Computed values

With HSE06 ΔSCF on r2SCAN+rVV10 geometries, we obtain for a Cl atom (in Cl3H3HfO4Ta; bonded to Hf; accepting an H bond from O; one of 3 alike) of the adsorbed product of the step Ta-O-H* + HfCl4 → Ta-O-HfCl3* + HCl (earlier: TaCl5 binds at O-H and loses Cl as HCl, then H2O replaces the grafted group's Cl with OH, releasing HCl (four times)) on low-cristobalite SiO2 (101) facet terminated by single silanols at 4.9/nm² (surface concentration Γ = 0.61 nm⁻²) (remark: not checked against measurements; the product may have lower forms) a core-level Cl 2p3/2 binding-energy shift (relative to Cl bonded to Hf in gaseous HfCl4) of -1.68 eV.